{"formula": "monoclinic Y5SiSe5", "sg": "#12", "xc": "LDA", "density of states within about 0.4 eV of the Fermi level [states/eV per atom]": 0.213}
{"formula": "A15 Ti3Au", "case": "Cd atom occupying an Au lattice site, on 1 of 16 sublattice sites", "xc": "HSE06", "density of states within about 0.4 eV of the Fermi level [states/eV per atom]": 0.615}
{"formula": "D03 Fe3Ge", "case": "Ni atom occupying a Fe lattice site (next to 4 Fe and 4 Ge), on 1 of 24 sublattice sites", "xc": "rVV10", "density of states within about 0.4 eV of the Fermi level [states/eV per atom]": 0.875, "spin polarisation near the Fermi level [%]": -11.15, "net spin moment of the cell [μB]": 43.3, "largest spin moment on one atom [μB]": 2.530}
{"formula": "cubic Sc4Rh7Ge6", "sg": "#229", "case": "Bi atom occupying a Ge lattice site, with 16.7% bismuth", "xc": "r2SCAN+SOC", "density of states within about 0.4 eV of the Fermi level [states/eV per atom]": 0.379}
{"formula": "tetragonal ordered FeSi0.5Ge0.5", "sg": "#123", "xc": "LDA", "remark": "doubtful", "density of states within about 0.4 eV of the Fermi level [states/eV per atom]": 0.538}
{"formula": "YNi3Cu2", "sg": "P6/mmm", "xc": "HSE06", "density of states within about 0.4 eV of the Fermi level [states/eV per atom]": 0.407}
{"formula": "monoclinic CaMg6Cu6", "sg": "#12", "case": "Fe atom occupying a Cu lattice site (site 2 of 2), on 1 of 12 sublattice sites", "xc": "HSE06", "density of states within about 0.4 eV of the Fermi level [states/eV per atom]": 0.336, "spin polarisation near the Fermi level [%]": 0.12, "net spin moment of the cell [μB]": 2.762, "largest spin moment on one atom [μB]": 3.126}
{"formula": "AuCuSn2", "sg": "P1", "case": "neutral Sn-on-Cu antisite (site 1 of 3), 24-atom cell", "xc": "HISS", "density of states within about 0.4 eV of the Fermi level [states/eV per atom]": 0.317}
{"formula": "orthorhombic Nb5B2As", "sg": "#69", "case": "neutral N interstitial, cell size N_atoms = 32", "xc": "BEEF-vdW", "density of states within about 0.4 eV of the Fermi level [states/eV per atom]": 0.347}
{"formula": "monoclinic Fe4Ir3Ni", "sg": "#12", "xc": "HSE12s", "remark": "not the ground state", "density of states within about 0.4 eV of the Fermi level [states/eV per atom]": 0.403, "spin polarisation near the Fermi level [%]": -31.68, "largest spin moment on one atom [μB]": 3.590}
{"formula": "indium monotelluride-II", "case": "Pt atom occupying an In lattice site, on 1 of 16 sublattice sites", "xc": "vdW-DF3-opt2", "density of states within about 0.4 eV of the Fermi level [states/eV per atom]": 0.435}
{"formula": "orthorhombic MnGa2SbO8", "sg": "#65", "case": "In atom occupying a Ga lattice site, on 1 of 4 sublattice sites", "xc": "r2SCAN", "density of states within about 0.4 eV of the Fermi level [states/eV per atom]": 0.312, "spin polarisation near the Fermi level [%]": 68.89, "net spin moment of the cell [μB]": 4.021, "largest spin moment on one atom [μB]": 2.470}
{"formula": "Sc4As3Se", "sg": "Pm-3m", "case": "neutral O interstitial, 32-atom cell", "xc": "BEEF-vdW", "density of states within about 0.4 eV of the Fermi level [states/eV per atom]": 0.223}
{"formula": "tetragonal Ca2TiRh4As3", "sg": "#115", "xc": "optB88-vdW", "density of states within about 0.4 eV of the Fermi level [states/eV per atom]": 0.616}
{"formula": "D022 niobium trialuminide", "case": "vanadium atom occupying an Al lattice site (site 2 of 2), on 1 of 27 sublattice sites", "xc": "r2SCAN", "density of states within about 0.4 eV of the Fermi level [states/eV per atom]": 0.230, "spin polarisation near the Fermi level [%]": 36.34, "net spin moment of the cell [μB]": 1.806, "largest spin moment on one atom [μB]": 1.840}
{"formula": "MgLaNi4", "sg": "F-43m", "case": "Cd substituting for Mg, 1 in 4", "xc": "SCAN", "density of states within about 0.4 eV of the Fermi level [states/eV per atom]": 0.803}
{"formula": "Ba2YZrO6", "sg": "C2/m", "case": "neutral Zr-on-Ba antisite, 30-atom cell", "xc": "HSE06", "density of states within about 0.4 eV of the Fermi level [states/eV per atom]": 0.457}
{"formula": "hexagonal Pt2Si3", "sg": "#194", "case": "Ge atom occupying a Pt lattice site, on 1 of 12 sublattice sites", "xc": "r2SCAN", "density of states within about 0.4 eV of the Fermi level [states/eV per atom]": 0.258}
{"formula": "rhombohedral ordered ScSe0.2S0.8", "sg": "#166", "xc": "r2SCAN", "density of states within about 0.4 eV of the Fermi level [states/eV per atom]": 0.547}
{"formula": "L12 Ni3Ge", "case": "Re atom occupying a Ni lattice site, on 1 of 24 sublattice sites", "xc": "rev-vdW-DF2", "density of states within about 0.4 eV of the Fermi level [states/eV per atom]": 0.756}
{"formula": "orthorhombic La2Ir3AgSb4", "sg": "#21", "case": "Sn atom occupying a Sb lattice site (site 3 of 3), on 1 of 12 sublattice sites", "xc": "r2SCAN+SOC", "density of states within about 0.4 eV of the Fermi level [states/eV per atom]": 0.466}
{"formula": "monoclinic Sc6AsP2Sb2Bi", "sg": "#12", "xc": "rMS-RPBEl", "density of states within about 0.4 eV of the Fermi level [states/eV per atom]": 0.237}
{"formula": "Ca2Rh3Al", "sg": "R-3m", "case": "neutral Al-on-Ca antisite, 24-atom cell", "xc": "PBEsol", "density of states within about 0.4 eV of the Fermi level [states/eV per atom]": 0.665}
{"formula": "orthorhombic Sc5BiSb3Te", "sg": "#63", "xc": "r2SCAN", "density of states within about 0.4 eV of the Fermi level [states/eV per atom]": 0.308, "energy of mixing from Sc5Bi4Te and Sc5Sb4Te in the I4/mmm structure [meV/atom]": 1.266}
{"formula": "rock-salt LuBi", "sg": "Fm-3m", "xc": "revTPSS", "density of states within about 0.4 eV of the Fermi level [states/eV per atom]": 0.175}
{"formula": "Zr2AgS4", "sg": "Fd-3m", "case": "Se substituting for S, 1 in 32", "xc": "r2SCAN+D3(BJ)-ATM", "density of states within about 0.4 eV of the Fermi level [states/eV per atom]": 0.396}
{"formula": "triclinic YAg9Bi2", "sg": "#2", "case": "neutral Ag-on-Bi antisite defect, cell size N_atoms = 36", "xc": "PBEsol", "density of states within about 0.4 eV of the Fermi level [states/eV per atom]": 0.421}
{"formula": "tetragonal Ca2LaCu", "sg": "#99", "case": "neutral Cu-on-La antisite defect, cell size N_atoms = 32", "xc": "optPBE-vdW", "density of states within about 0.4 eV of the Fermi level [states/eV per atom]": 1.076}
{"formula": "cubic IrRhCuSi", "sg": "#216", "case": "Li atom occupying a Cu lattice site, on 1 of 8 sublattice sites", "xc": "HSEsol", "density of states within about 0.4 eV of the Fermi level [states/eV per atom]": 0.230}
{"formula": "trigonal ScCuGe", "sg": "#157", "xc": "r2SCAN", "density of states within about 0.4 eV of the Fermi level [states/eV per atom]": 0.189}
{"formula": "monoclinic Ba2InTe4", "sg": "#11", "xc": "PBEsol", "remark": "doubtful: the k-points may have missed a band edge, or a crossing of bands", "density of states within about 0.4 eV of the Fermi level [states/eV per atom]": 0.026}
{"formula": "YPdSn", "sg": "P31m", "case": "Pt substituting for Pd (next to 6 Sn and 3 Y), 1 in 9", "xc": "r2SCAN+rVV10", "density of states within about 0.4 eV of the Fermi level [states/eV per atom]": 0.363}